monoclinic SnPb5S3Se3 in Cm, monoclinic was studied in HSE06, where its median energy of the optical transitions equals 3.151 eV.
monoclinic BiMoN3 in C2/c, monoclinic was studied in HSE06, where its median energy of the optical transitions equals 4.460 eV.
monoclinic AuCuS4 in P2/c, monoclinic was studied in HSE06, where its median energy of the optical transitions equals 3.093 eV.
Within HSE06+BSE, BeHg2PbS4 in P-42m is found to have a median energy of the optical transitions of 4.213 eV.
cubic Ba4Sr4CuAg3Sb4 in P-43m, cubic was studied in GGA-PBEsol, where its median energy of the optical transitions equals 0.673 eV and its energy of mixing from BaSrAgSb and BaSrCuSb in the F-43m structure equals 0.438 meV/atom.
Within HSE06, hexagonal CaP in P-62m, hexagonal is found to have a median energy of the optical transitions of 4.906 eV.
Si2AsNO in P21 was studied in HSE06, where its median energy of the optical transitions equals 7.023 eV.
Within TASK, orthorhombic ordered Zr0.5Ti0.5O2 in Pmc21, orthorhombic is found to have a median energy of the optical transitions of 7.793 eV.
monoclinic Ge2Mg2Se2STe in Cm, monoclinic was studied in HSE06, where its median energy of the optical transitions equals 3.941 eV and its energy of mixing from Ge2Mg2S3Te and Ge2Mg2Se3Te in the Cm structure equals 8.098 meV/atom.
monoclinic Cs2Sr4BiSbO10 in C2/m, monoclinic was studied in HSE12, where its median energy of the optical transitions equals 10.81 eV.
orthorhombic BiGa2AlN4 in Ama2, orthorhombic was studied in HSE12, where its median energy of the optical transitions equals 6.391 eV.
Within GW (G0W0@r2SCAN), triclinic YCuMoWO8 in P1, triclinic is found to have a median energy of the optical transitions of 6.412 eV.
Within PBEsol0, orthorhombic HfTi2GeO8 in Cmmm, orthorhombic is found to have a median energy of the optical transitions of 9.204 eV.
Within GGA-PBEsol, triclinic Ga2AlAsSb2 in P1, triclinic is found to have a median energy of the optical transitions of 3.164 eV.
Within r²SCAN, tetragonal BaSiN2 in I-42d, tetragonal is found to have a median energy of the optical transitions of 7.404 eV.
rhombohedral ordered OsSi0.75Ge0.25 in R3, rhombohedral was studied in G0W0+BSE, where its median energy of the optical transitions equals 3.402 eV.
monoclinic CoCuCr2O8 in C2/m, monoclinic was studied in r²SCAN, where its median energy of the optical transitions equals 1.808 eV.
Sc2InF7 in Cmmm was studied in N12, where its median energy of the optical transitions equals 8.064 eV.
triclinic Al2Ga4AsP5 in P1, triclinic was studied in HSE06, where its median energy of the optical transitions equals 5.345 eV.
Within HSE06, rhombohedral Co3RhAs4S4 in R3, rhombohedral is found to have a median energy of the optical transitions of 4.507 eV and an energy of mixing from RhAsS and CoAsS in the P213 structure of 10.12 meV/atom.
triclinic Fe2Si8As3P5 in P1, triclinic was studied in r2SCAN+rVV10, where its median energy of the optical transitions equals 4.015 eV.
Within TM, triclinic Si4As3NO2 in P1, triclinic is found to have a median energy of the optical transitions of 4.762 eV.
Within B3PW91, monoclinic Sr2PbS3 in C2/c, monoclinic is found to have a median energy of the optical transitions of 5.919 eV.
Within r2SCAN+rVV10, triclinic In4Sn3O12 in P1, triclinic is found to have a median energy of the optical transitions of 8.782 eV.
orthorhombic MgHfN2 in Fdd2, orthorhombic was studied in HSE06, where its median energy of the optical transitions equals 7.900 eV.
Within GW (G0W0@r2SCAN), cubic CuBC4N4 in P-43m, cubic is found to have a median energy of the optical transitions of 9.538 eV.
Within HSE06, Ca4GeTe5 in I4 is found to have a median energy of the optical transitions of 4.739 eV.
tetragonal Zn2SnSe4 in P-42m, tetragonal was studied in PBEsol+D3, where its median energy of the optical transitions equals 4.407 eV.
Within DD-RSH-CAM, orthorhombic ScTaO4 in Pnc2, orthorhombic is found to have a median energy of the optical transitions of 10.44 eV.
Within SCAN, Mg2Ga4SnGeN8 in Amm2 is found to have a median energy of the optical transitions of 7.298 eV.
Within OFR2, monoclinic SnPtS4 in C2/m, monoclinic is found to have a median energy of the optical transitions of 3.668 eV.
2H-SiC in P63mc, hexagonal was studied in GGA-PBEsol, where its median energy of the optical transitions equals 7.090 eV.